Computed values

Crystal, System, Method, Remark, Result
O_i in low-density a-InGaZnO4 (ρ = 5.53 g/cm³), "at a site where it rests at charge 0 as a peroxide ion, with O bonded to Zn at 2.00 Å, In at 2.12 Å, Zn at 2.35 Å, In at 2.64 Å, and O bonded to In at 2.09 Å", r2SCAN, "a learned potential made the glass; not checked against measurements, and a related check on crystals missed; one site in one model", (0/-2) CTL above the VBM 0.03 eV
otherwise H-passivated Si(001)-(2×1) surface, "band of the umbrella of GeH3 bonded to Ge (one mode per cell) at the reacting site after the step GeH4(g) → GeH3* + H* (at the two atoms of one dimer (bare Ge and bare Ge)), supercell cross-section 2.4 nm²", rev-vdW-DF2, the product may have lower forms, ω_harm 742 cm-1
"methyl-terminated amorphous SiO2 with residual OH (2.8 Si-CH3 and 1.4 OH per nm²), a model of SiOCH", "(1,3-cyclohexadiene)(p-cymene)ruthenium adsorbed on a full inhibitor layer of acetic acid (bound by AcOH + OH* → C2H3O2* + H2O; 0.7 per nm²), simulation cell cross-section 1.45 nm²", transition-state theory on ωB97M-V//r²SCAN+rVV10, not checked against measurements; one patch of a glass that a learned potential made; the slab may have a lower form; with estimated vibrations, activation energy for molecular desorption from the Arrhenius equation at 250 °C 0.78 eV; log10 of the molecular desorption rate constant in s⁻¹ at 150 °C 9.7; log10 of the molecular desorption rate constant in s⁻¹ at 250 °C 11.5; log10 of the molecular desorption rate constant in s⁻¹ at 350 °C 12.6
gas-phase reaction Ti(iBu)(NMe2)3 → TiH(NMe2)3 + Me2C=CH2, -, PBE0-D3(BJ), -, magnitude of the imaginary frequency at the transition state 139 cm-1; breaking C-H bond length in the transition state 1.987 Å; breaking Ti-C bond length in the transition state 2.460 Å; transition-state Ti-H bond length (bond being formed) 1.729 Å
"SiH2I2* -> SiHI2* + H* on PtSi(011) with Si termination, in the b < a < c setting", -, harmonic transition-state theory on r²SCAN+rVV10//rev-vdW-DF2, "the same calculation in rev-vdW-DF2 missed its lab check on barriers; the barrier may be too low, as DFT didn't follow the whole path", "lg(k_fwd/s⁻¹) at 200 °C 9.8; lg(k_fwd/s⁻¹) at 300 °C 10.3; lg(k_fwd/s⁻¹) at 400 °C 10.6; log10 of the site-normalized backward rate constant in s⁻¹ at unit coverages, 300 °C -3.6; reactive sticking coefficient at 300 °C (log10) -1.3"
CO2 on O-precovered Mo(110) (10.7 O/nm²), cell cross-section 1.12 nm^2, RPBE//rev-vdW-DF2, the same calculation in rev-vdW-DF2 missed its lab check on clean surfaces; the layer has a lower arrangement that the search missed, E_ads (negative if bound) 0.47 eV; adsorption energy relative to that on the clean surface (positive = destabilized) 1.05 eV
bare TiN(100) surface, "reaction RuO4 → RuO3* + O* at a full inhibitor layer of thiophene (bound by thiophene → C4H3S* + ½ H2; 3.9 per nm²), less one molecule per cell,, at a gas pressure of 10 Pa, in a 1.78 nm² simulation cell", transition-state theory on optB88-vdW//r²SCAN+rVV10, not checked against measurements; an unconfirmed saddle; its electronic state is in doubt; other bonds change too; with estimated vibrations, log10 γ (γ = reaction probability per collision) at 250 °C 0.0
baddeleyite-type HfO2, "carbon incorporated on the oxygen sublattice adjacent to sulfur incorporated on the oxygen sublattice, net charge +1, oxygen site of coordination number 3, defect symmetry C1", r2SCAN, -, C-S bond distance at the defect site 1.726 Å; total magnetic moment (spin contribution) 1 Bohr magnetons
clean C54-TiSi2(001), "Al atom (bonded to O and 2 C, and to Si and 2 Ti of the surface) of intact adsorbed AlMe2(OiPr), areal coverage of 0.64 per square nanometer", r²SCAN ΔSCF on r²SCAN+rVV10 geometries, "not checked against measurements; the thin slab distorts; the surface is metastable, as it has a lower form; a bond of the surface opens", "core-level Al 2p3/2 binding-energy shift (relative to Al bonded to O and 2 C in gaseous AlMe2(OiPr), after adding the adsorbate-free surface's work function) -1.94 eV; initial-state part of the Al 2p3/2 shift (relative to Al bonded to O and 2 C in gaseous AlMe2(OiPr), after adding the adsorbate-free surface's work function) 1.07 eV; final-state (screening) part of the Al 2p3/2 shift (relative to Al bonded to O and 2 C in gaseous AlMe2(OiPr), after adding the adsorbate-free surface's work function) -3.01 eV"
clean (100) surface of tungsten, "one impact of a neutral 8 eV He atom, incident along the normal, on a line that passes 1.18 Å from W at the top and 1.37 Å from W 1.5 Å below the top, slab at 0 K", r²SCAN molecular dynamics, "not checked against measurements; one trajectory, not a mean", number of substrate bonds left broken 0.00
Al_6 on clean α-Al2O3(0001), "most stable configuration found, no reaction with the surface", HSE06+D3(BJ)//r²SCAN+rVV10, the same calculation in r2SCAN+rVV10 missed its lab check, energy gain per atom on clustering of isolated adatoms (positive if clustering is favourable) 0.59 eV; average energy per atom needed to remove all atoms of the cluster from the surface to vacuum as free atoms 3.31 eV; energy to split into supported clusters of 4 and 2 atoms 1.52 eV
bare Ru(0001), "reaction [C2F3O2]* + HfCl4 → Cl* + [C2F3O2]HfCl3* at a full inhibitor layer of CF3COOH (bound by CF3COOH → C2O2F3* + ½ H2; 6.3 per nm²), 1.57 nm² cell", rev-vdW-DF2//r²SCAN+rVV10, not checked against measurements, ΔE_rxn (separated reactants → adsorbed products) -0.24 eV